{"compound": "InPd2Pt", "space_group": "P4/mmm, No. 123", "method": "vdW-DF3-opt2", "calculated electronic band gap [eV]": 0.00}
{"compound": "CFKO3Sr", "space_group": "P-6m2, No. 187", "method": "DFT-PBEsol", "average electron effective mass [m₀]": 0.60}
{"compound": "CSi2Sn", "space_group": "Fmm2, No. 42", "system": "+2.4% biaxial strain in the (001) plane", "method": "DFT-HSE06", "calculated electronic band gap [eV]": 0.35}
{"compound": "AlSbO4", "space_group": "P21/c", "measured": "AlSbO4 (P42/mnm): static permittivity = 6.3 (ceramic, at 4 GHz)", "method": "DFT-PBEsol", "static εr": 12.0}